Calculated properties

Sb2TeO6 in Ccce, orthorhombic | DFT-HSE06 | density: 6.397 g/cm³ | mean distance to the nearest neighbour: 2.000 Å | lattice constant a: 5.504 Å | lattice constant b: 15.93 Å | lattice constant c: 5.530 Å | mean distance from the Te site to its 4 nearest neighbours: 1.828 Å